First-principles data

Formula; Case; Theory; Remark; sum of the lowest formation energy and the long-range migration barrier, charge +1 [eV]
interstitial H in amorphous InGaZnO4 (cooled at 270 K/ps); 168-atom sample no. 2, Fermi level at the conduction band minimum, against ½H2; HSE06; "a learned potential made the glass; the activation energy is too high, to judge by measurements"; 0.31